the reaction Ru(CH2CHCH2)2(cod)* → Ru(cyclo[CCH2CH2CHCHCH2CH2CH])(CH2CHCH2)2* + H* on Ru(0001) precovered with 7.5 CO per nm² (1.59 nm² cell, cod: 1,5-cyclooctadiene) was studied in harmonic transition-state theory on rev-vdW-DF2 (remark: this method missed its lab check on clean surfaces' barriers; the barrier may be too high, as the path starts above the reactants' lowest state; may be too fast, as any rise to the separated fragments isn't counted), where its 200 °C forward rate constant, log10(k/s⁻¹) equals -1.7, its 300 °C forward rate constant, log10(k/s⁻¹) equals 0.8 and its 400 °C forward rate constant, log10(k/s⁻¹) equals 2.6.

Within r²SCAN+rVV10, WF6 adsorbed on H-terminated Ge(110), with one H on each top Ge atom (non-dissociative adsorption, θ = 0.74 nm⁻²) (remark: the gap nearly closes, so it's sensitive to the cell and method) is found to have a net atoms-in-molecules (Bader) charge on the adsorbate of -0.11 e and an E_vac(after adsorption) − E_vac(before adsorption) of 0.24 eV.

An O atom (bonded to 1 In and 3 Zn; 2.96 Å from the defect) at two interstitial H from a split H2 (charge 0; as one H on metal and a hydroxyl; the metals nearest to either H are Zn at 1.6 Å, In at 2.7 Å, In at 2.8 Å, Zn at 2.8 Å and In at 3.1 Å) in amorphous oxide with a metal composition of In:Ga:Zn = 2:1:2 was studied in DFT-r2SCAN (remark: such values missed their lab check; a learned potential made the glass; the sign means little, as η is near 1), where its ¹⁷O NMR quadrupolar coupling parameter C_Q equals -3.31 MHz and its quadrupole asymmetry parameter η equals 0.97.

the reaction MoO2(acac)2* → MoO2(CH3C(O)CHC(CH2)O)(acac)* + H* on Mo(321) precovered with 16.2 B per nm² (1.67 nm² cell, acac: acetylacetonate) was studied in RPBE//rev-vdW-DF2 (remark: the clean surface was searched harder than the layer; it binds differently on the clean surface), where its transition-state destabilization relative to the clean surface, both energies referenced to the gas (positive = less stable) equals 2.88 eV.

Within DFT-HSE06, the (C_Si + C_Si) complex in low quartz (SiO2) (most stable geometry for each charge state) (remark: depends on the cell's size; the pair may not be bound; the supercell may bias an open shell's anisotropy; not checked against measurements) is found to have a defect level E(+1/0) − Ev, hydrostatic strain with ΔV/V₀ = -1.5% of 2.714 eV, a defect level E(+1/0) − Ev, hydrostatic strain with ΔV/V₀ = +1.5% of 2.952 eV, a Fermi level above EV at which the stable charge state changes between +1 and 0, with -2% biaxial strain in the (001) plane of 2.626 eV, a defect level E(+1/0) − Ev in the most stable orientation, uniaxially stressed along [100] to -1% strain of 2.796 eV and a defect level E(+1/0) − Ev in the most stable orientation, uniaxially stressed along [100] to +1% strain of 2.904 eV.

Within HSE06//r²SCAN+rVV10, the reaction O(surface) + 2 HBr(g) → 2 Br(surface) + H2O(g) on hexagonal La2O3(0001) surface, bare to begin with, after 0.8 O per nm² were each replaced by 2 Br (simulation cell with a 1.20 nm² cross-section parallel to the surface) (remark: not checked against measurements) is found to have a coverage-averaged reaction energy, 0 → this coverage of -2.67 eV.

Within HISS, a silicon vacancy close to the Si(111)/Si3N4 interface (7.0 Å into the Si from interface 1, Si coordination 4) (remark: one site in one model; one charge is only metastable; a nearby site is lower; a lower state of another sort isn't counted; not converged with the cell's size; the same calculation in HSE06 missed its lab check) is found to have an ε(-1/-2) − E_VBM, Si of 1.54 eV.

Within B3LYP-D4/C-PCM, the second transition state in the aqueous oxidation of the Si-C bond of Si(OH)2F-CH3 (a cluster model of a low-k organosilicate) by peracetic acid (3 further explicit waters, etchant at 1 mol/L, multistep oxidation; at this point: C-O forms, Si-C breaks and O-O breaks) is found to have a Si–C_LG distance (LG: leaving group) of 2.004 Å and a magnitude of the imaginary wavenumber of 541 cm⁻¹.

Within DFT-PBEsol, W_6 on clean rutile TiO2(110) (lowest-energy geometry found, no chemical reaction with the support) (remark: the same calculation in r2SCAN+rVV10 missed its lab check; the program warned about an electronic state; depends on the slab's thickness) is found to have an energy per metal atom referenced to the bulk phase of the metal of 2.35 eV and a mean adsorption energy per atom relative to free atoms (positive = exothermic) of 6.79 eV.

Within r²SCAN+rVV10, a surface Hf atom (bonded to 6 O, and to F of the adsorbate; 1.4 Å below the adsorbate-free surface's top heavy atom; one of 2 alike) beside intact adsorbed SiF4 on bare monoclinic-phase HfO2 (-111) substrate (at a coverage of 0.76/nm²) (remark: at best metastable, as a reacted form is lower) is found to have a shortest Hf–O bond of 2.09 Å, a longest Hf–O bond length of 2.15 Å and a hafnium–fluorine bond distance to the adsorbate of 2.32 Å.

Within optB86b-vdW on r²SCAN geometries, Ti vacancy migration in TiC [Fm-3m] (host-atom diffusion) (remark: not checked against measurements; a lower path may be missing; activation energies built on it missed their lab check) is found to have an activation energy for migration in three dimensions of 4.68 eV.

Within DFT-r2SCAN, a Ga atom (bonded to 4 O; 3.04 Å from the defect) at an O vacancy with one H 2.3 Å away (charge -1; as H on metal; the missing O was bonded to 2 In and 1 Ga; the metals nearest to the vacant site are Ga at 1.4 Å, In at 1.8 Å, In at 2.2 Å, Ga at 3.3 Å and Zn at 3.5 Å) in a-InGaZnO4 cooled at a rate of 3 × 10¹² K/s (remark: not checked against measurements; a learned potential made the glass; metals trap two of the electrons, and in HSE06 such forms are almost never as stable as charge +1; without the cell's charged background, about 0.2 eV higher per unit of positive charge; with the core hole its sign may differ) is found to have an initial-state chemical shift of the Ga 1s binding energy from its mean in the defect-free film of -0.17 eV and an initial-state Ga 1s core-level binding energy shift relative to the same atom in the defect-free structure of 0.06 eV.

Within r²SCAN+rVV10, the etch step *GaF + HF(g) → *GaF-F + H (on 1 As) (HF splitting its H-F bond; once the site has reacted with 1 HF) on bare (110) surface of GaAs (computational cell spanning 1.35 nm² in the surface plane) (remark: the saddle covers only a later part of the step) is found to have an out-of-plane dipole change per cell at the transition state (relative to the surface before reaction, positive outwards) of -0.03 e Å.

A Zn atom (bonded to 4 O at 1.93 to 2.02 Å) in amorphous oxide with a metal composition of In:Ga:Zn = 5:1:3 (sample 5, generated by quenching, no defect introduced) was studied in HSE06 on r²SCAN geometries (remark: such values missed their lab check; a learned potential made the glass; the sign means little, as η is near 1), where its ⁶⁷Zn quadrupolar coupling constant C_Q equals -23.3 MHz.

The etch step *RuCl + *Cl → RuCl2(g) (the Ru is an adatom, and takes Cl from the terrace) on RuAl(110) at a terrace Cl density of 4.0 per nm² (simulation cell with a 1.00 nm² cross-section parallel to the surface) was studied in r²SCAN+rVV10 (remark: not checked against measurements; its electronic state is in doubt; r2SCAN+rVV10's magnetism here may be an artefact; the open-shell product is less sure), where its overall activation energy with desorption included, taken as the largest climb from any state to a later one equals 4.76 eV.

Within r²SCAN+rVV10, antipolar Pbca-Hf0.5Zr0.5O2 with 6.25% of the host cations replaced by lutetium and 1.56% of the oxygen sites left vacant to compensate (polar-phase (111) in-plane lattice, ε∥ = 0%, this phase in its lowest-energy epitaxial orientation, single quasirandom Hf15Zr15Lu2O63 supercell) (remark: not checked against measurements) is found to have a pseudocubic short-axis length of 5.028 Å, a length of the middle pseudocubic axis of 5.093 Å and a largest of the three pseudocubic cell lengths of 5.246 Å.

The (Mn_Ga + F_N) complex in alpha-GaN (charge +1, Cs symmetry, atom: the defect's F, with 3 Ga and 1 Mn as neighbours) was studied in DFT-r2SCAN, where its on-site force constant along the stiffest axis (all other atoms fixed) equals 4.78 eV/Å², its on-site force constant along the intermediate principal axis (all other atoms fixed) equals 4.53 eV/Å² and its on-site IFC (softest axis, other atoms fixed) equals 3.94 eV/Å².

Within r²SCAN+rVV10//rev-vdW-DF2, the reaction CH3CH2I* → CH2CH2I* + H* on Ir(111) precovered with 4.8 I per nm² (1.03 nm² cell) (remark: the same calculation in rev-vdW-DF2 missed its lab check on clean surfaces' barriers; the layer rearranges into a higher form than its reference, and a lower one may exist) is found to have an activation energy (Ea) relative to the adsorbed reactant state of 0.93 eV, an activation energy of the reverse reaction from the separately adsorbed products of 0.98 eV, a transition-state energy referenced to the vapour-phase reactant of 0.17 eV and a transition-state destabilization relative to the clean surface, both energies referenced to the gas (positive = less stable) of 1.36 eV.

Within r²SCAN+rVV10, N adsorbed on free-standing monolayer 1T-HfSe2 (remark: the same atoms are lower as another defect; not checked against measurements) is found to have a binding energy of the free neutral atom to the sheet (positive if bound) of 1.66 eV.

Within r²SCAN on HSE06 geometries, the (S_O + C_O) complex in β-Ga2O3 (charge +1, spin 1/2, on the O site with 3 Ga at a mean 1.91 Å and the O site with 3 Ga at a mean 1.91 Å, about C1 symmetry, nucleus: Ga with 5 O at 1.92 to 2.03 Å, 4.29 Å from the atom with the most spin) (remark: this charge is never the stable one; the isotropic part lacks core polarization; in a test radical the isotropic part was over 25% off the all-electron value) is found to have a ⁶⁹Ga isotropic hyperfine coupling of 29.7 MHz and a ⁶⁹Ga anisotropic hyperfine parameter b (A∥ = a + 2b) of 3.55 MHz.

Within ωB97X-D3(BJ), the gas-phase protolysis Ta(CH3O)Br4 + CH3OH → Ta(CH3O)2Br3 + HBr is found to have a S(TS) − S(separated reactants) at 298 K and 1 bar on the singlet spin surface of -173.6 J/(mol K) and a ΔE_ZPE (singlet TS minus separated reactants) of -8.9 kJ/mol.

Within DD-PBE0 on HSE06 geometries, the (N_O + Hf_Zr) complex in baddeleyite (ZrO2) (charge 0, spin 1/2, on the O site with 3 Zr at a mean 2.09 Å, about C1 symmetry, nucleus: N with 1 Hf at 2.11 Å and 2 Zr at 2.12 to 2.20 Å, part of the defect and with the most spin) (remark: this charge is never the stable one) is found to have a ¹⁴N Fermi contact hyperfine constant of 15.0 MHz, a nitrogen-14 anisotropic hyperfine parameter (A∥ − a)/2 of 35.8 MHz, a quadrupolar coupling constant CQ for nitrogen-14 of 6.57 MHz and a Voronoi spin population of the atom of 0.841 electrons.

An O atom (bonded to 3 Al at 1.78 to 1.93 Å; 4.3 Å from the defect's centre; 5.1 Å into the amorphous Al2O3 from the other interface) at an O vacancy (charge +2; 4.2 Å into the amorphous Al2O3 from the interface) in a stack of amorphous HfO2 on amorphous Al2O3 was studied in PBEsol ΔSCF on HSE06 geometries (remark: atoms' shifts narrowly missed their lab check; one small model of the interface; includes a wider rearrangement of the stack), where its ΔEB(O 1s) relative to the same atom in the defect-free system equals 1.71 eV, its initial-state part of the defect-induced O 1s BE shift (same atom, with vs. without the defect) equals 1.73 eV and its screening part of the defect-induced O 1s core-level shift (same atom, with vs. without the defect) equals -0.02 eV.

Hf0.5Zr0.5O2 in the polar orthorhombic (Pca2₁) phase with anion-site N (3.12%) and compensating vacancies on 1.56% of the O sites ((001) thin film, in-plane biaxial strain -2%, one Hf16Zr16O61N2 quasirandom supercell, homogeneous ferroelectric switching along the Pbcm path in which O²⁻ penetrates the cation planes) was studied in DFT (LDA) (remark: not checked against measurements), where its ferroelectric switching barrier equals 141.8 meV per formula unit, its total energy change on polarization reversal with the dopant configuration frozen equals 17.1 meV per formula unit and its ferroelectric polarization Ps along c, half of the total reversal 2P_s equals 67.5 μC/cm².

Within r²SCAN+rVV10, the ligand transfer F* + In(CH3)3 → CH3* + InF(CH3)2, which hands CH3 to a top Zr atom (originally bonded to 6 F) on β-ZrF4 (-111) facet (simulation cell with a 1.80 nm² cross-section parallel to the surface) (remark: the saddle may be that of another motion) is found to have a ZPE correction to the transition-state energy (vs. separated reactants) of 0.01 eV.

a polar o-phase (Pca21) Hf0.5Zr0.5O2 (001) layer between two grounded Ir (001) contacts (thickness = 8 cation planes, ordered alloy configuration, misfit strain applied to the fcc Ir electrodes, abrupt interfaces and a single domain assumed, polarization w.r.t. nonpolar cubic fluorite) was studied in PBEsol on r²SCAN+rVV10 geometries (remark: the same calculation in r2SCAN+rVV10 missed its lab check; the electrode is strained by up to 7.4%; an electrode reconstructed; includes any change in the interface's bonding), where its n-type SBH difference between polarization states (away from minus toward the electrode) equals -0.78 eV.

Within rev-vdW-DF2, CHCHCCC* dissociating to CHCHC* + C2* on Al/Cu-terminated η2 CuAl(001) in the b < c < a axis convention (remark: not checked against measurements) is found to have an energy change of the surface reaction, each species adsorbed on its own of 0.97 eV.

An O atom (bonded to 3 In; 3.70 Å from the defect) at two interstitial H from a split H2 (charge 0; as one H on metal and a hydroxyl; the metals nearest to either H are Zn at 1.6 Å, Zn at 2.4 Å, Zn at 2.5 Å, In at 2.6 Å and In at 2.7 Å) in amorphous oxide of In and Zn in the atomic ratio 1:5 was studied in HSE06 on r²SCAN geometries (remark: such values missed their lab check; a learned potential made the glass; includes a lasting rearrangement of the glass), where its ¹⁷O NMR quadrupolar coupling parameter C_Q equals 3.70 MHz.

Within r²SCAN+rVV10, P21/c Hf0.5Zr0.5O2 co-doped with 3.12% Ga and 3.12% Sc on the cation sublattice, charge-compensated by vacancies on 1.56% of O sites (relaxed lattice parameters and positions (zero stress), one Hf15Zr15GaScO63 SQS, no configurational averaging) is found to have a calculated density of 7.775 g/cm³ and an effective polar phonon frequency of 344 cm⁻¹.

Within r²SCAN+rVV10, single CH4 molecule + free-standing graphene with a 6-atom, single-hexagon pore (dissociated, chemisorbed) (remark: one such state, which may not be the lowest) is found to have a displacement of the most displaced sheet atom of 0.22 Å, a net spin moment of 0.00 μB, a m_opp,max within the PAW sphere of 0.55 μB and a largest local magnetic moment (magnitude, within the PAW sphere) of 0.55 μB.

Within DFT-HSE06, an O vacancy near the interface of amorphous SiO2 on β-Ga2O3(010) (0.4 Å into the amorphous SiO2 from interface 1, at a site bonded to 2 Ga + 1 Si) (remark: one site in one model) is found to have a M_tot (spin) for charge state 0 of 0.00 μB and a shortest Si–Ga separation across the vacancy, charge state 0 of 2.42 Å.

Within r²SCAN+rVV10, Ruddlesden-Popper Sr4Zr3O10 ((001) film at -2% biaxial strain, space group P21/c) (remark: not checked against measurements; the Ruddlesden-Popper cell can't hold tilts that may lower it) is found to have a calculated bandgap energy of 4.40 eV.